DFT results

We ran HSE06 on a C atom (bonded to 1 H at 1.09 Å, 1 C at 1.70 Å and 2 Si at 1.86 to 1.87 Å; 3.8 Å from the defect's centre; 0.1 Å into the amorphous SiO2 from the interface at the Si face (0001) of 4H-SiC) at an O vacancy (charge +2; 2.7 Å into the amorphous SiO2 from the interface at the Si face (0001) of 4H-SiC) in a stack of SiO₂/4H-SiC structure with polar interfaces (remark: one small model of the interface) and found that its IAO partial charge on C in the ground state is -0.63 e.